r2SCAN+rVV10 predicts that an α-In₂Se₃-type Ga₂SSe₂ monolayer ordered S-Ga-Se-Ga-Se upward (geometry optimized from a polar guess, CN 4 metal at the bottom and CN 6 metal at the top) (remark: not checked against measurements) has a Ga-Se distance for Ga with 4 neighbors of 2.32 Å, a Ga-S distance for Ga with 4 neighbors of 2.36 Å, a shortest Ga-Se bond distance (Ga coordination number 6) of 2.48 Å and a max d(Ga-Se) for CN(Ga) = 6 of 2.68 Å.